DFT results

Compound & System & Theory & IAO-derived charge of the tungsten center [e] & Partial charge on the leaving oxygen from intrinsic atomic orbital analysis [e] \\
\hline
second saddle point along the reaction path for W–O bond rupture by H3PO4 in water-solvated WO2(OH)-OWO2OH (cluster model for WO3) & 3 further explicit waters, etchant at 1 mol/L, a path on which the metal first binds the new group; at this point: W-O breaks & ωB97M-V/SMD//B3LYP-D4 & 2.10 & -0.73 \\